First-principles data

- RbVN2 (Fd-3m): DFT (LDA) Poisson's ratio (Hill average) 0.364, longitudinal speed of sound in a polycrystal 6.386 km/s, transverse speed of sound in a polycrystal 2.950 km/s, elastic Debye temperature 384.5 K
- rock-salt caesium chloride: vdW-DF2 Poisson's ratio (Hill average) 0.297, longitudinal speed of sound in a polycrystal 3.322 km/s, transverse speed of sound in a polycrystal 1.785 km/s, elastic Debye temperature 171.1 K [lab value: CsCl (CsCl type, Pm-3m): Poisson's ratio 0.266 (298 K, Hill average from single-crystal constants, ultrasonic pulse), longitudinal speed of sound 2.82 km/s (286 K, Hill average from single-crystal constants, ultrasonic pulse), transverse speed of sound 1.576 km/s (293 K, Hill average from single-crystal constants, ultrasonic pulse); CsCl (Pm-3m): Debye temperature 159 K (from elastic constants)]
- MgHf3N4 (Pm-3m): HISS+SOC Poisson's ratio (Hill average) 0.211, longitudinal speed of sound in a polycrystal 6.847 km/s, transverse speed of sound in a polycrystal 4.144 km/s, elastic Debye temperature 610.1 K
- LiTiRhSn (F-43m): optPBE-vdW Poisson's ratio (Hill average) 0.301, longitudinal speed of sound in a polycrystal 5.248 km/s, transverse speed of sound in a polycrystal 2.800 km/s, elastic Debye temperature 371.7 K
- IrAu7 (Fm-3m): vdW-DF2 Poisson's ratio (Hill average) 0.433, longitudinal speed of sound in a polycrystal 2.784 km/s, transverse speed of sound in a polycrystal 0.956 km/s, elastic Debye temperature 119.1 K
- Ti3GaC (Pm-3m): DFT (r2SCAN) Poisson's ratio (Hill average) 0.236, longitudinal speed of sound in a polycrystal 7.614 km/s, transverse speed of sound in a polycrystal 4.474 km/s, elastic Debye temperature 608.9 K
- SrScNi2Ga2 (P-3m1), on the lattice of SrScPt2Ga2: hybrid DFT (HSE06) Poisson's ratio (Hill average) 0.247, longitudinal speed of sound in a polycrystal 4.170 km/s, transverse speed of sound in a polycrystal 2.416 km/s, elastic Debye temperature 290.4 K
- Ti7AlN2 (Fm-3m): DFT-PBEsol Poisson's ratio (Hill average) 0.295, longitudinal speed of sound in a polycrystal 7.798 km/s, transverse speed of sound in a polycrystal 4.205 km/s, elastic Debye temperature 581.8 K